First-principles data

Within r²SCAN, AlPtRuTi in F-43m is found to have a heat of formation of -0.94 eV atom⁻¹.
Within GGA-PBEsol, LiInO2 in P3m1 is found to have a heat of formation of -1.81 eV atom⁻¹.
Within RPA@r²SCAN, Al₂MoW in Fm-3m is found to have a heat of formation of 0.24 eV atom⁻¹.
Within mBEEF, zircon-type yttrium orthoarsenate in I4₁/amd is found to have a heat of formation of -2.71 eV atom⁻¹.
Al₃NiTa₂ in R-3m was studied in HSE (remark: doubtful: it includes the strain energy of another functional's geometry), where its heat of formation equals -0.54 eV atom⁻¹.
Within rev-vdW-DF2, Br₈HfZr₃ in R3m (remark: doubtful: it includes the strain energy of another functional's geometry) is found to have a heat of formation of -1.54 eV atom⁻¹.
AgAu₃La in Imm2 was studied in HSE, where its heat of formation equals -0.51 eV atom⁻¹.
In4Al2NSbAs4 in Pm was studied in PBEsol+D3(BJ) (remark: doubtful: it includes the strain energy of another functional's geometry), where its heat of formation equals -0.05 eV atom⁻¹.
AlBiHNa in P6₃mc was studied in HSE, where its heat of formation equals -0.23 eV atom⁻¹.
B₂BaRh₃ in P6/mmm was studied in DFT-LDA (remark: doubtful: it includes the strain energy of another functional's geometry), where its heat of formation equals -0.45 eV atom⁻¹.
AuHfLi₂ in F-43m was studied in RPA@r²SCAN, where its heat of formation equals -0.12 eV atom⁻¹.
Li₂SbSe₂Te₂Y in P2/m was studied in r²SCAN, where its heat of formation equals -1.13 eV atom⁻¹.
Within PET-OMAD-S (machine-learned potential), Ti4V2CN5 in P3m1 is found to have a heat of formation of -1.48 eV atom⁻¹.
Within GGA-PBEsol, Ag₅In in P-62m is found to have a heat of formation of -0.05 eV atom⁻¹.
Within DFT-LDA, CdMgN₂Sr in I4mm is found to have a heat of formation of -0.41 eV atom⁻¹.
NiCu2Al in P4/mmm was studied in RPA@r²SCAN, where its heat of formation equals -0.26 eV atom⁻¹.
KLaHf2O6 in C2/m was studied in GGA-PBEsol (remark: doubtful: two programs disagree under PBEsol), where its heat of formation equals -3.15 eV atom⁻¹.
Within BEEF-vdW, GeKSb in P3m1 is found to have a heat of formation of -0.28 eV atom⁻¹.
Within WC, S₄Sc₂Zr in Cmmm is found to have a heat of formation of -2.04 eV atom⁻¹.
Within optB88-vdW, LuScTe in P4/nmm is found to have a heat of formation of -0.75 eV atom⁻¹.
Within SevenNet-l3i5 (machine-learned potential), LuO₂ScY₆ in Fm-3m is found to have a heat of formation of -1.20 eV atom⁻¹.
Cs₂O₅SSe in P1 was studied in MACE-MPA-0 (machine-learned potential), where its heat of formation equals -1.57 eV atom⁻¹.
Cd4SSeTe2 in I-42m was studied in GGA-PBEsol, where its heat of formation equals -0.47 eV atom⁻¹.
BaZn2GeAl in I4mm was studied in SevenNet-0 (machine-learned potential) (remark: doubtful: it relaxed to a cell whose proportions differ from the given one's by over 8%), where its heat of formation equals -0.35 eV atom⁻¹.
PtTa in P4/mmm was studied in TPSS, where its heat of formation equals -0.63 eV atom⁻¹.
Within SCAN+rVV10, Si₆Ti₂W in C222 is found to have a heat of formation of -0.47 eV atom⁻¹.
Within PET-MAD-S 1.6 (machine-learned potential), AgH₃IN in P2₁/m is found to have a heat of formation of -0.39 eV atom⁻¹.
AgZnZr₂ in Pmm2 was studied in DFT-LDA, where its heat of formation equals -0.18 eV atom⁻¹.
Within optB88-vdW, C₂GeNb₄Sb in P-6m2 is found to have a heat of formation of -0.52 eV atom⁻¹.
Within r²SCAN, Ag₃AlAu₃Ga₂Y₃ in Imm2 is found to have a heat of formation of -0.54 eV atom⁻¹.
AlMg₂NaS₄ in I-42m was studied in PET-OMat-S (machine-learned potential), where its heat of formation equals -1.31 eV atom⁻¹.
As₃Ga₂In₂N in P3m1 was studied in HSE, where its heat of formation equals -0.02 eV atom⁻¹.